crystal & symmetry & case & method & remark & interaction energy of the pair (negative for attraction) [eV] \\
\hline
Hg$_9$P$_2$S$_{16}$Zn$_9$ & Cm, No. 8 & middle one of the dopant pairs & DFT-LDA & doubtful: it includes the strain energy of another functional's geometry & -0.219 \\
Ge$_9$P$_2$Si$_{25}$ & Cm, No. 8 & near configuration & AM05 & doubtful: it includes the strain energy of another functional's geometry & -0.033 \\
GeO$_7$PSn$_3$ & Pmm2, No. 25 & middle one of the dopant pairs & PET-OMat-S+D3(BJ) (machine-learned potential) & - & -1.268 \\
Cs$_2$NO$_{11}$Os$_4$ & C2, No. 5 & middle one of the dopant pairs & r2SCAN+SOC & doubtful: it includes the strain energy of another functional's geometry & 0.064 \\
CdPd$_7$Si$_4$ & P1, No. 1 & near configuration & PET-OMAD-S (machine-learned potential) & doubtful: the cells may differ in a second way, such as a distortion that only some of them made, so their differences needn't come from the stated change & -0.809 \\
HfN$_9$Nb$_8$ & I4$_1$md, No. 109 & distant dopant pair & PET-MAD-S 1.6 (machine-learned potential) & - & 0.064 \\
CdNa$_8$Sb$_3$ & P$\bar{6}$, No. 174 & distant dopant pair & DFT (PBE) & doubtful: it includes the strain energy of another functional's geometry & 0.000 \\
C$_2$Ge$_7$Mg$_7$N$_{12}$ & P$\bar{1}$, No. 2 & middle one of the dopant pairs & DFT (PBE) & doubtful: it includes the strain energy of another functional's geometry & -0.262 \\
Al$_6$C$_2$N$_{13}$Sc$_9$ & Cm, No. 8 & distant dopant pair & PW91 & doubtful: it includes the strain energy of another functional's geometry & -0.086 \\
AsRe$_2$S$_7$Sn$_2$ & Cm, No. 8 & distant dopant pair & DFT-LDA & doubtful: it includes the strain energy of another functional's geometry & 0.208 \\
BrI$_7$Li$_8$ & I4/mmm, No. 139 & distant dopant pair & r2SCAN meta-GGA & doubtful: it includes the strain energy of another functional's geometry & 0.014 \\
Al$_2$Ge$_{21}$Si$_{13}$Sn$_6$ & P1, No. 1 & distant dopant pair & PET-OMat-S (machine-learned potential) & - & 0.066 \\
CoRu7Ge4Si4 & P1 & far pair & DFT (PBE) & doubtful: the reference from which the result counts may be unsound & -0.044 \\
Al$_7$S$_4$Se$_2$SnTe$_2$ & Cm, No. 8 & middle one of the dopant pairs & PBE+D3 & doubtful: it includes the strain energy of another functional's geometry & -0.181 \\
Hf$_3$N$_6$OZr$_4$ & P$\bar{1}$, No. 2 & near configuration & PET-OMat-S (machine-learned potential) & - & 0.128 \\
As$_{15}$Te & Cm, No. 8 & distant dopant pair & LAK & doubtful: it includes the strain energy of another functional's geometry & -0.320 \\